Calculated properties

Crystal  Space group  Case  Functional  ΔE_sub [eV]
delafossite CuInO2  -  Hf_In center, 1 out of 7  MACE-MPA-0 (machine-learned potential)  -4.87
Ti5Se4  I4/m  Cl_Se center, 1 out of 12  r²SCAN  0.75